Formula  Symmetry  Method  Electron density-of-states effective mass [mₑ]  CB effective density of states at room temperature [cm⁻³]  gap to the next-higher conduction band in the same spin channel [eV]  Separation between E_c↑ and E_c↓ [eV]  Hole mass [mₑ]  Density-of-states mass m_d* for holes [mₑ]
rubidium lanthanum cobalt oxide (RbLa2CoO5)  P4/mbm, #127  r2SCAN+U  23  2.8e+21  0.00  0.03  5.0  4.0